Computed values

[PBEsol ΔSCF on r²SCAN+rVV10 geometries] hydroxylated m-HfO₂(-111) slab with 2.3 singly coordinated and 2.3 bridge-bonded OH groups per nm² of surface, surface Hf atom (bonded to 6 O, and to C of the adsorbate; 1.6 Å below the adsorbate-free surface's top heavy atom) beside intact adsorbed RuCp2, adsorbed at a surface density of 0.76 × 10¹⁴ per cm² (remark: its lab check passed, but had no case like this; its calibration, in a metal, may not carry over; less sure, as electrons probably drifted into a level that the hole pulls down; less sure for a transition metal in a compound): core-level Hf 4f7/2 binding energy (from the vacuum level of the adsorbate-free surface, calibrated to one measured line) = 21.17 eV